Simulation summary

When tetrakis(dimethylamido)hafnium adsorbed on a full inhibitor layer of pivalic acid (bound by tBuCOOH + OH* → C5H9O2* + H2O; 2.8 per nm²) on non-crystalline SiO2 with 4.1 surface OH groups per square nanometer (1.45 nm² supercell) is calculated with transition-state theory on r2SCAN+rVV10 (remark: not checked against measurements; one patch of a glass that a learned potential made; the slab has a lower form; with estimated vibrations), the log10[k_des,mol (s⁻¹)] at 150 °C is 11.7.